compound, space group, theory, bulk modulus K [GPa]
C13H21ClO4, P-1, r2SCAN+rVV10, 12